r²SCAN run on full-Heusler SnHfNi2, (111)-oriented surface, half a plane of Sn termination above Ni finished: γ_surf = 1.76 J m-2
r2SCAN+rVV10 run on CdC6O4Cl2·3H2O (space group C2/c), (011)-oriented surface, O (out of OH) termination above H (out of OH) and Cl finished: γ_surf = 0.46 J m-2
r2SCAN+U run on MnBa2B6O12 (space group R-3), (10-11)-oriented surface, O termination above O finished: γ_surf = 0.59 J m-2
r²SCAN run on RuSbAs (space group Pmn2_1), (010)-oriented surface, As termination above Ru finished: γ_surf = 1.27 J m-2
r²SCAN run on BaCu2Ge2O7 (space group Pnma), (100) surface, ending in O over BaGe2, 2 O and 4 O finished: γ_surf = 0.86 J m-2
r²SCAN run on gamma-LiIO3, (110)-oriented surface, LiO termination above Li finished: γ_surf = 0.41 J m-2
r²SCAN run on hafnium aluminum silicide (Hf4Al11Si) (space group Pmmm), (114)-oriented surface, Hf4Al11Si termination above Hf4Al11Si finished: γ_surf = 1.34 J m-2
r²SCAN run on half-Heusler NiYSb, (110)-oriented surface, NiYSb termination above NiYSb finished: γ_surf = 1.36 J m-2